formula	symmetry	case	method	result
Y3Rh2AuIn3	P-62m	-	PET-MAD-S 1.6 (machine-learned potential)	G_H 32.56 GPa; E_Hill 87.48 GPa; C11 135.8 GPa; C12 70.84 GPa; C13 82.89 GPa; C33 100.2 GPa
ScTi2InC	P2/m	-	r²SCAN-L	N(E) within ~0.4 eV of E_F 0.699 states/eV per atom
ScAu4Zn3	P4/mmm	neutral missing Au atom, supercell of 32 atoms	DFT-r2SCAN	N(E) within ~0.4 eV of E_F 0.358 states/eV per atom
ordered Mg0.5Zn0.5S	Pna2_1	neutral antisite Zn on the Mg sublattice, supercell of 32 atoms	DSH	computed widest band gap in the vicinity of the Fermi level 4.651 eV; computed HOMO-LUMO energy gap ΔE_HL 4.651 eV